Simulation summary

[DFT (r2SCAN)] Ti4NiCu [No. 123]: d ln M/d ln V = 8.61, bulk modulus (K) = 140 GPa
[DFT (r2SCAN)] Tl2URu3O12 [P1]: cell volume per atom = 16 A^3/atom
[r2SCAN+rVV10] SrPtBi [Pnma]: imaginary part of the interband dielectric function at 3 eV = 13, imaginary part of the interband dielectric function at 5 eV = 6.4
[r2SCAN+U] Sr2NiRhO6 [No. 225]: heat of formation = -1.9 eV atom⁻¹